DFT results

r²SCAN gives Cu4H (Pm-3m) a magnetic moment of 0.0 μB per atom. r²SCAN predicts that CuBSeS (Cc) has a magnetic moment of 0.0 μB per atom. r²SCAN gives SrCaPt (Pnma) a magnetic moment of 0.0 μB per atom. r²SCAN gives ScTiTaO6 (Cmmm) a magnetic moment of 0.0 μB per atom. r²SCAN+rVV10 gives Pb2O(CO3) (C2/m) a magnetic moment of 0.0 μB per atom. GGA-PBE predicts that Lu4NH4 (P-3m1) has a magnetic moment of 0.0 μB per atom. r²SCAN+D4 gives LiCuBrCl (R3m) a magnetic moment of 0.0 μB per atom. r²SCAN predicts that LaAcIn (P63/mmc) has a magnetic moment of 0.0 μB per atom. r²SCAN predicts that LuPd2Au (P4/mmm) has a magnetic moment of 0.0 μB per atom. GGA-PBEsol predicts that Ni3Be2Si2 (R-3m) has a magnetic moment of 0.0 μB per atom. r²SCAN+rVV10 gives Cs2TlBiCl6 (R-3) a magnetic moment of 0.0 μB per atom. r²SCAN gives SrAuAl (Pnma) a magnetic moment of 0.0 μB per atom.